First-principles data

We ran r2SCAN on Al₃Fe₂Mn [P4/mmm] (remark: doubtful: it relaxed to a cell whose proportions differ from the given one's by over 8%) and found that its magnetic moment per atom is 1.25 Bohr magnetons per atom.
We ran HSE06 on a neutral copper-on-rhodium antisite (8-fold site) in Al₂CuRh₃ [P4/mmm] (simulation box of 24 atoms) and found that its DOS within ~0.4 eV of EF is 0.267 states/eV per atom.
We ran HSE06 on the neutral germanium vacancy (site 1 of 4) in SnGe₄S₂Te₃ [Cm] (30-site supercell, all Δμ = 0 relative to the elemental phases) (remark: doubtful: it includes the strain energy of another functional's geometry) and found that its E_form is 0.05 eV.
When hafnium at the zirconium position in In₅IrZr [P4/mmm] (1 out of 4) is calculated with r2SCAN, the unit cell dimension a is 4.575 angstrom, the lattice parameter c is 7.289 angstrom, the mean distance between the dopant and its 14 nearest neighbours is 3.233 angstrom and the volume change per atom is -0.164 %.